Computed values

When MgFe$_2$SnO$_6$ in No. 146 is calculated with r2SCAN+U, the vibrational free energy at 50 K is 69 meV/atom, the vibrational free energy at 100 K is 68 meV/atom, the vibrational free energy at 200 K is 62 meV/atom, the vibrational free energy at 298 K is 48 meV/atom, the vibrational free energy at 600 K is -29 meV/atom and the vibrational free energy at 1000 K is -188 meV/atom.